Within rev-vdW-DF2//r²SCAN+rVV10, the reaction H(g) → H(surface) on initially bare NiSi(010) surface (Pnma, shortest axis b) at an adsorbed H coverage of 7.1 nm⁻² (1.13 nm² supercell) (remark: not checked against measurements; a rebuilt layer, which a real surface needn't reach; the starting surface has a lower form) is found to have a mean reaction energy (from zero up to this coverage) of -2.84 eV.
Within r²SCAN+rVV10, the reaction S(surface) + 1/2 Cl2(g) → Cl(surface) + 1/2 S2(g) on single layer of MoS₂ in which 5.7 S per nm² have been exchanged for Cl (1.40 nm² supercell) (remark: not checked against measurements; a rebuilt layer, which a real surface needn't reach) is found to have a mean reaction energy (from zero up to this coverage) of 1.33 eV.
Within rev-vdW-DF2//r²SCAN+rVV10, the reaction HF(g) → F(surface) + 1/2 H2(g) on Ir(111) + 1.3 F/nm² (adsorbed on the bare surface) (0.76 nm² supercell) (remark: r2SCAN+rVV10 missed its lab check) is found to have a mean reaction energy (from zero up to this coverage) of 0.26 eV.
The reaction Br(g) → Br(surface) on Au(100) + 3.0 Br/nm² (adsorbed on the bare surface) (1.34 nm² supercell) was studied in r²SCAN+rVV10 (remark: this method missed its lab check), where its mean reaction energy (from zero up to this coverage) equals -2.74 eV.
Within rev-vdW-DF2//r²SCAN+rVV10, the reaction F(g) → F(surface) on GaN(101̄0) surface carrying 6.1 adsorbed fluorine atoms per nm², with no adsorbates beforehand (0.99 nm² supercell) (remark: not checked against measurements; a rebuilt layer, which a real surface needn't reach) is found to have a mean reaction energy (from zero up to this coverage) of -4.31 eV.
The reaction HF(g) → HF(surface, split or whole) on fluorinated monoclinic ZrO₂(001) with 7.5 bridging fluorine atoms per nm², after adsorbing 0.9 HF molecules per nm² (1.07 nm² supercell) was studied in rev-vdW-DF2//r²SCAN+rVV10 (remark: not checked against measurements), where its mean reaction energy (from zero up to this coverage) equals -1.31 eV.
Within RPBE//r²SCAN+rVV10, the reaction O(g) → O(surface) on Al(111) + 14.5 O/nm² (adsorbed on the bare surface) (0.83 nm² supercell) (remark: r2SCAN+rVV10 missed its lab check) is found to have a mean reaction energy (from zero up to this coverage) of -7.15 eV.
Within rev-vdW-DF2//r²SCAN+rVV10, the reaction 1/2 H2(g) → H(surface) on initially bare AlN(10-10), after adsorbing 19.4 H per nm² (0.93 nm² cell) (remark: not checked against measurements; a rebuilt layer, which a real surface needn't reach) is found to have a mean reaction energy (from zero up to this coverage) of -0.35 eV and a mean reaction energy (from 13.0 per nm² up to this coverage) of 0.50 eV.
Within rev-vdW-DF2//r²SCAN+rVV10, the reaction O(surface) + 1/2 S2(g) → S(surface) + 1/2 O2(g) on rearranged form of bare monoclinic HfO2(001), after replacing 11.4 O per nm² by S (1.05 nm² cell) (remark: not checked against measurements; a rebuilt layer, which a real surface needn't reach) is found to have a mean reaction energy (from zero up to this coverage) of 2.03 eV.
Within r²SCAN+rVV10, the reaction O(surface) + 2 HCl(g) → 2 Cl(surface) + H2O(g) on SiO₂(0001) (α-quartz, initially bare, Si-O-Si terminated) after O → 2 Cl substitution at 7.0 sites/nm² (1.44 nm² supercell) (remark: not checked against measurements; a rebuilt layer, which a real surface needn't reach) is found to have a mean reaction energy (from zero up to this coverage) of 0.13 eV and a mean reaction energy (from 4.9 per nm² up to this coverage) of 0.61 eV.
Within r²SCAN+rVV10, the reaction H(g) → H(surface) on initially bare Rh(111), after adsorbing 5.4 H per nm² (0.75 nm² cell) (remark: this method missed its lab check; its electronic state is in doubt; r2SCAN+rVV10's magnetism here may be an artefact) is found to have a mean reaction energy (from zero up to this coverage) of -2.96 eV.
The reaction HF(g) → F(surface) + 1/2 H2(g) on initially clean Ge(100)-p(2×2) with buckled dimers after adsorption of 1.6 F atoms per nm² (1.28 nm² supercell) was studied in r²SCAN+rVV10 (remark: this method missed its lab check on metals), where its mean reaction energy (from zero up to this coverage) equals -1.00 eV.
The reaction HCl(g) → HCl(surface, split or whole) on Si(100) 2×1 with both atoms of every dimer bearing one H, after 2.5 HCl per nm² have adsorbed (1.18 nm² supercell) was studied in RPBE//r²SCAN+rVV10 (remark: r2SCAN+rVV10 missed its lab check on metals; a rebuilt layer, which a real surface needn't reach), where its mean reaction energy (from zero up to this coverage) equals -0.54 eV and its mean reaction energy (from 1.7 per nm² up to this coverage) equals -0.56 eV.
The reaction HCl(g) → HCl(surface, split or whole) on restructured a-Al₂O₃ with OH groups after adsorption of 0.9 HCl molecules per nm² (1.11 nm² supercell) was studied in HSE06//r²SCAN+rVV10 (remark: not checked against measurements; a rebuilt layer, which a real surface needn't reach; one patch of a glass that a learned potential made), where its mean reaction energy (from zero up to this coverage) equals -1.02 eV.
The reaction OH(surface) + 1/2 Cl2(g) → Cl(surface) + 1/2 O2(g) + 1/2 H2(g) on hydroxyl-terminated MgO(111) slab with 13.1 bridging OH per nm², modified by substituting Cl for 3.3 OH per nm² (0.92 nm² supercell) was studied in HSE06//r²SCAN+rVV10 (remark: not checked against measurements), where its mean reaction energy (from zero up to this coverage) equals 1.42 eV.
Within RPBE//r²SCAN+rVV10, the reaction H2O(g) → O(surface) + H2(g) on Si0.5Ge0.5(100)-(2×1), with one Cl on each dimer atom, after adsorbing 13.1 O per nm² (1.23 nm² cell) (remark: r2SCAN+rVV10 missed its lab check on metals; a rebuilt layer, which a real surface needn't reach; one random arrangement of the alloy) is found to have a mean reaction energy (from zero up to this coverage) of -0.95 eV.